When monolayer MoS2 + 5.7 F/nm² adsorbed (1.40 nm² cell) is calculated with r2SCAN+rVV10 (remark: a rebuilt layer, which a real surface needn't reach; its electronic state is in doubt), the valence band edge of the slab, referenced to the vacuum level is -6.33 eV and the conduction band edge position of the slab vs. vacuum is -6.05 eV.
When random vacancies on the Ir sublattice of IrSi (Pnma) (6.0 per 100 lattice sites, or 12% of the Ir sites) is calculated with r2SCAN on PBEsol geometries, the g(E_F), electronic density of states per atom at the Fermi level is 0.27 states/(eV atom).
We ran ωB97M-V without VV10//ωB97X-D3(BJ) on gaseous SOF2 (name: thionyl fluoride) and found that its dipole moment μ is 1.74 D.
We ran r2SCAN with HSE06 band edges + a polaron self-interaction correction on a Na_Zr center in ordered Hf0.5Zr0.5O2 (P-1) (an ordered alloy) (remark: an unsure finite-size correction; a charge may not be stable; the host's gap may be too narrow; the carriers probably lie mostly on the host's atoms) and found that its (2−/3−) thermodynamic transition level above the valence band edge is 1.58 eV and its (2−/3−) thermodynamic transition level below the conduction band edge is 3.79 eV.